## cubic yttrium sesquioxide (space group Ia$\bar{3}$, No. 206), F–Hf complex ($\mathrm{F_{O}}$–$\mathrm{Hf_{Y}}$), charge -2, spin 1, on the Y site with 6 O at a mean 2.28 Å, about C1 symmetry, nucleus: F with 4 Y at 2.28 to 2.43 Å and 3 O at 2.56 to 2.61 Å, part of the defect, 4.16 Å from the atom with the most spin
DD-PBE0 on HSE06 geometries results
¹⁹F isotropic hfc constant: 19.9 MHz
anisotropic ¹⁹F hyperfine constant b (A∥ = a + 2b): 3.84 MHz
spin density integrated over the atom's Voronoi cell: 0.022 electrons

## wurtzite gallium mononitride (space group P6$_3$mc, No. 186), B–F complex ($\mathrm{B_{Ga}}$–$\mathrm{F_{N}}$), charge +1, spin 1/2, about C1 symmetry, nucleus: F with 2 Ga at 1.95 to 1.97 Å, part of the defect, 2.59 Å from the atom with the most spin
DFT-HSE06 results
remark: this charge is never the stable one; in a test radical the isotropic part was over 25% off the all-electron value
¹⁹F isotropic hfc constant: 1321 MHz
anisotropic ¹⁹F hyperfine constant b (A∥ = a + 2b): 97.2 MHz

## HfO2 (space group Pca21), F on O's site next to F on O's site, charge +1, spin 1/2, on the O site with 3 Hf at a mean 2.10 Å and the O site with 3 Hf at a mean 2.10 Å, about C1 symmetry, nucleus: F with 3 Hf at 2.17 to 2.34 Å, part of the defect, 2.17 Å from the atom with the most spin
r²SCAN on HSE06 geometries results
remark: this charge is never the stable one; the electron may be partly the host's own; in a test radical the isotropic part was over 25% off the all-electron value
¹⁹F isotropic hfc constant: 16.3 MHz
anisotropic ¹⁹F hyperfine constant b (A∥ = a + 2b): 4.50 MHz

## anatase titanium(IV) oxide, Al–F complex ($\mathrm{Al_{Ti}}$–$\mathrm{F_{O}}$), charge +1, spin 1/2, about C1 symmetry, nucleus: F with 1 Al at 1.90 Å and 2 Ti at 2.12 to 2.29 Å, part of the defect, 2.6 Å from the atom with the most spin
DFT-HSE06 results
remark: a lower, rearranged state exists; in a test radical the isotropic part was over 25% off the all-electron value
¹⁹F isotropic hfc constant: 25.9 MHz
anisotropic ¹⁹F hyperfine constant b (A∥ = a + 2b): 23.1 MHz

## theta-aluminum(III) oxide, F–H complex ($\mathrm{F_{O}}$–$\mathrm{H_{i}}$), charge +1, spin 1/2, on the O site with 3 Al at a mean 1.83 Å, about C1 symmetry, nucleus: F with 3 Al at 1.86 to 2.13 Å, part of the defect, 2.19 Å from the atom with the most spin
PBEsol on HSE06 geometries results
remark: this charge is never the stable one; in a test radical the isotropic part was over 25% off the all-electron value
¹⁹F isotropic hfc constant: 380 MHz
anisotropic ¹⁹F hyperfine constant b (A∥ = a + 2b): 46.4 MHz

## zircon-type hafnium(IV) silicate, B–F complex ($\mathrm{B_{Si}}$–$\mathrm{F_{O}}$), charge +1, spin 1/2, about Cs symmetry, nucleus: F with 2 Hf at 2.10 to 2.23 Å, 1 B at 2.23 Å and 1 O at 2.39 Å, part of the defect, 2.42 Å from the atom with the most spin
DD-PBE0 on HSE06 geometries results
¹⁹F isotropic hfc constant: -18.4 MHz
anisotropic ¹⁹F hyperfine constant b (A∥ = a + 2b): -2.02 MHz
spin density integrated over the atom's Voronoi cell: -0.001 electrons

## 4H-carborundum (space group P6$_3$mc, No. 186), F–Ge complex ($\mathrm{F_{C}}$–$\mathrm{Ge_{Si}}$), 4H polytype, charge 0, spin 1/2, on the hexagonal site of Si and the quasi-cubic site of C, about C1 symmetry, nucleus: F with 1 Si at 1.65 Å, part of the defect, 2.27 Å from the atom with the most spin
DFT-HSE06 results
remark: in a test radical the isotropic part was over 25% off the all-electron value
¹⁹F isotropic hfc constant: 152 MHz
anisotropic ¹⁹F hyperfine constant b (A∥ = a + 2b): 14.9 MHz

## HfZrO4 (space group Pc), F on O's site next to N on O's site, polar orthorhombic phase, Hf and Zr in alternate (001) planes, charge -1, spin 1/2, on the O site with 1 Hf and 2 Zr at a mean 2.11 Å and the O site with 2 Hf and 2 Zr at a mean 2.19 Å, about C1 symmetry, nucleus: F with 2 Zr at 2.17 to 2.33 Å and 1 Hf at 2.25 Å, part of the defect, 2.17 Å from the atom with the most spin
r²SCAN on HSE06 geometries results
remark: in a test radical the isotropic part was over 25% off the all-electron value
¹⁹F isotropic hfc constant: 5.33 MHz
anisotropic ¹⁹F hyperfine constant b (A∥ = a + 2b): 7.51 MHz